According to DFT-r2SCAN, an Al atom occupying a Sn lattice site (Al_{Sn}) in cassiterite (tin dioxide) (net spin 1 μB at charge 0 and 0 μB at charge -1) (remark: such values missed their lab check) has an effective vibrational energy ħΩ of the charge 0 state along the 0/-1 configuration coordinate of 28 meV, an E(q = -1, Req of q = 0) − E(q = -1, Req of q = -1) of 0.38 eV, a Huang–Rhys factor in charge state -1, starting from the geometry of charge state 0 of 6.2, an effective vibrational energy ħΩ of the charge -1 state along the 0/-1 configuration coordinate of 39 meV and an emission FWHM at 0 K for electron capture in charge state 0 of 0.39 eV. According to DFT-r2SCAN, interstitial O (Oᵢ) in ordered Hf₀.₅Zr₀.₅O₂ in #7 (net spin 1 μB at charge -1 and 0 μB at charge -2) (remark: one charge is never the lowest (negative U); such values missed their lab check) has an effective vibrational energy ħΩ of the charge -1 state along the -1/-2 configuration coordinate of 28 meV, an E(q = -2, Req of q = -1) − E(q = -2, Req of q = -2) of 1.61 eV, a Huang–Rhys factor in charge state -2, starting from the geometry of charge state -1 of 42, an effective vibrational energy ħΩ of the charge -2 state along the -1/-2 configuration coordinate of 34 meV and an emission FWHM at 0 K for electron capture in charge state -1 of 0.60 eV. At the DD-r²SCAN level, H at an interstitial site complexed with interstitial O (Hᵢ–Oᵢ) in c-indium oxide (net spin 1 μB at charge +2 and 0 μB at charge +1, in a metastable form at charge +2) (remark: the pair isn't bound at some charges; such values missed their lab check) shows an effective vibrational energy ħΩ of the charge +2 state along the +2/+1 configuration coordinate of 34 meV, an E(q = +1, Req of q = +2) − E(q = +1, Req of q = +1) of 1.66 eV, a Huang–Rhys factor in charge state +1, starting from the geometry of charge state +2 of 37, an effective vibrational energy ħΩ of the charge +1 state along the +2/+1 configuration coordinate of 42 meV and an emission FWHM at 0 K for electron capture in charge state +2 of 0.55 eV. According to DD-r²SCAN, a Sc atom occupying a Ti lattice site (Sc_{Ti}) in anatase (titanium dioxide) (net spin 1 μB at charge 0 and 0 μB at charge -1) (remark: the same atoms are lower as another defect; such values missed their lab check) has an effective vibrational energy ħΩ of the charge 0 state along the 0/-1 configuration coordinate of 39 meV, an E(q = -1, Req of q = 0) − E(q = -1, Req of q = -1) of 1.51 eV, a Huang–Rhys factor in charge state -1, starting from the geometry of charge state 0 of 32, an effective vibrational energy ħΩ of the charge -1 state along the 0/-1 configuration coordinate of 43 meV and an emission FWHM at 0 K for electron capture in charge state 0 of 0.63 eV.